According to PBE, ZrTeO4F2 [Pmmm] (on the lattice of ZrWO4F2) has an average DOS within approximately ±0.2 eV of the Fermi level of 0.182 states/eV per atom.

According to PW91, CdIn2GeO6 [P-6m2] (at 15 GPa) has an average DOS within approximately ±0.2 eV of the Fermi level of 0.084 states/eV per atom.

According to PBEsol, ZrTa2WC4 [Cmmm] has an average DOS within approximately ±0.2 eV of the Fermi level of 0.306 states/eV per atom.

According to PBE, Ag2CuSn [Pmn21] (external pressure of 4 GPa) has an average DOS within approximately ±0.2 eV of the Fermi level of 0.257 states/eV per atom.

At the PBE level, Hf4C3N [Pm-3m] (+2.4% biaxial strain parallel to (001), zero out-of-plane strain) shows an average DOS within approximately ±0.2 eV of the Fermi level of 0.182 states/eV per atom, a total energy per atom referenced to zero strain of 25.83 meV atom⁻¹ and an average in-plane stress (tensile positive) of 13.28 GPa.

At the r²SCAN level, SnZnSSe [P4/mmm] shows an average DOS within approximately ±0.2 eV of the Fermi level of 0.205 states/eV per atom and a mean carrier speed at the Fermi energy of 8.710 10⁵ m/s.

At the PBE level, ZrMoTi2Si4 [Pmmm] shows an average DOS within approximately ±0.2 eV of the Fermi level of 0.553 states/eV per atom.

According to PBEsol, TaMo3C4 [Cmmm] has an average DOS within approximately ±0.2 eV of the Fermi level of 0.548 states/eV per atom.

At the PBEsol level, BaSrMo2O6 [P4/mmm] (-3.6% biaxial strain parallel to (001), zero out-of-plane strain) shows an average DOS within approximately ±0.2 eV of the Fermi level of 0.313 states/eV per atom and an average in-plane stress (tensile positive) of -22.65 GPa.

At the r²SCAN level, WMoRhCo [Pmmm] (external pressure of 7.5 GPa) shows an average DOS within approximately ±0.2 eV of the Fermi level of 0.495 states/eV per atom and a mean carrier speed at the Fermi energy of 6.431 10⁵ m/s.

According to PBEsol, AgGaSeTe [P3m1] (-1.6% [0001] uniaxial strain) has an average DOS within approximately ±0.2 eV of the Fermi level of 0.361 states/eV per atom, a mean carrier speed at the Fermi energy of 6.420 10⁵ m/s and an axial stress under uniaxial loading (tensile positive) of -1.078 GPa.

According to PBE+D3(BJ), WReSnSe6 [Cm] (biaxial ε∥ = +2%, (001) plane) has an average DOS within approximately ±0.2 eV of the Fermi level of 0.355 states/eV per atom, a total energy per atom referenced to zero strain of 5.623 meV atom⁻¹ and an average in-plane stress (tensile positive) of 2.063 GPa.

According to PBE, W5Mo2 [I4/mmm] (biaxial ε∥ = -1.2%, (001) plane) has an average DOS within approximately ±0.2 eV of the Fermi level of 0.511 states/eV per atom, a total energy per atom referenced to zero strain of 8.194 meV atom⁻¹ and an average in-plane stress (tensile positive) of -6.651 GPa.

According to WC, RbGaTe2 [P63/mmc] (remark: doubtful) has an average DOS within approximately ±0.2 eV of the Fermi level of 0.197 states/eV per atom.

At the PBEsol level, TaIrCoAl [P4mm] shows an average DOS within approximately ±0.2 eV of the Fermi level of 0.613 states/eV per atom, a mean carrier speed at the Fermi energy of 4.472 10⁵ m/s, a GH of 115.0 GPa, an isotropic Young's modulus in the Voigt–Reuss–Hill (VRH) scheme of 298.0 GPa, a single-crystal elastic constant C11 of 399.5 GPa and a single-crystal elastic constant C12 of 149.9 GPa.

According to vdW-DF-cx, HfWN2 [P-6m2] has an average DOS within approximately ±0.2 eV of the Fermi level of 0.303 states/eV per atom, a mean carrier speed at the Fermi energy of 2.763 10⁵ m/s, a GH of 164.3 GPa, an isotropic Young's modulus in the Voigt–Reuss–Hill (VRH) scheme of 419.6 GPa, a single-crystal elastic constant C11 of 562.0 GPa and a single-crystal elastic constant C12 of 203.9 GPa.

According to PBE, TiNb2TaC4 [P2/m] (+1.5% [100] uniaxial strain) has an average DOS within approximately ±0.2 eV of the Fermi level of 0.352 states/eV per atom, a total energy per atom referenced to zero strain of 3.472 meV atom⁻¹ and an axial stress under uniaxial loading (tensile positive) of 6.834 GPa.

At the r²SCAN level, a two-dimensional crystal of silicon ditelluride shows an average DOS within approximately ±0.2 eV of the Fermi level of 0.436 states/eV per atom.

At the rev-vdW-DF2 level, TiNbCN [P4/mmm] shows an average DOS within approximately ±0.2 eV of the Fermi level of 0.391 states/eV per atom and a mean carrier speed at the Fermi energy of 7.049 10⁵ m/s.

At the PBEsol level, Sn2GePb5 [Pmm2] (biaxial ε∥ = +1%, (001) plane) shows an average DOS within approximately ±0.2 eV of the Fermi level of 0.217 states/eV per atom, a total energy per atom referenced to zero strain of 0.842 meV atom⁻¹ and an average in-plane stress (tensile positive) of 0.372 GPa.

According to LDA, AgAuO [P4/mmm] (external pressure of 2.5 GPa) has an average DOS within approximately ±0.2 eV of the Fermi level of 0.234 states/eV per atom and a mean carrier speed at the Fermi energy of 7.749 10⁵ m/s.

According to LDA, W4PI [P4mm] (remark: doubtful) has an average DOS within approximately ±0.2 eV of the Fermi level of 0.602 states/eV per atom.

At the optB88-vdW level, C11b Cr2Al [I4/mmm] shows an average DOS within approximately ±0.2 eV of the Fermi level of 0.840 states/eV per atom and a mean carrier speed at the Fermi energy of 2.750 10⁵ m/s.

At the WC level, aluminium antimonide [Pmmn] (biaxial ε∥ = -0.8%, (100) plane) shows an average DOS within approximately ±0.2 eV of the Fermi level of 0.492 states/eV per atom and a mean carrier speed at the Fermi energy of 7.142 10⁵ m/s.

According to PBE, AuMnC2O6 [R-3] has an average DOS within approximately ±0.2 eV of the Fermi level of 0.380 states/eV per atom, a near-EF spin polarization of 99.99 % and a maximum spin magnetic moment on a single atom of 3.410 Bohr magnetons.

At the PW91 level, Cu2NiSn [F-43m] shows an average DOS within approximately ±0.2 eV of the Fermi level of 0.371 states/eV per atom and a mean carrier speed at the Fermi energy of 8.675 10⁵ m/s.

According to PBEsol, BaZn2Si2 [Imm2] has an average DOS within approximately ±0.2 eV of the Fermi level of 0.236 states/eV per atom.

At the PW91 level, PtNi3Ge4 [Pm] (biaxial ε∥ = -1%, (100) plane) shows an average DOS within approximately ±0.2 eV of the Fermi level of 0.344 states/eV per atom.

According to r²SCAN+rVV10, Nb4CrCN4 [R3m] has an average DOS within approximately ±0.2 eV of the Fermi level of 0.360 states/eV per atom, a near-EF spin polarization of -6.70 % and a maximum spin magnetic moment on a single atom of 2.376 Bohr magnetons.

According to PBEsol, Hf2CN [P4/mmm] (cell parameters taken from Ti2CN) has an average DOS within approximately ±0.2 eV of the Fermi level of 0.190 states/eV per atom and a mean carrier speed at the Fermi energy of 9.653 10⁵ m/s.

At the LDA level, WC-type vanadium(III) nitride (uniaxial [1-100] strain of +3%, laterally clamped) shows an average DOS within approximately ±0.2 eV of the Fermi level of 0.177 states/eV per atom, a total energy per atom referenced to zero strain of 15.27 meV atom⁻¹ and an axial stress under uniaxial loading (tensile positive) of 19.26 GPa.

According to PBE, TiMo2 [Fmmm] (uniaxial [010] strain of +2%, laterally clamped) has an average DOS within approximately ±0.2 eV of the Fermi level of 1.076 states/eV per atom, a mean carrier speed at the Fermi energy of 4.407 10⁵ m/s, a total energy per atom referenced to zero strain of 5.067 meV atom⁻¹ and an axial stress under uniaxial loading (tensile positive) of 5.638 GPa.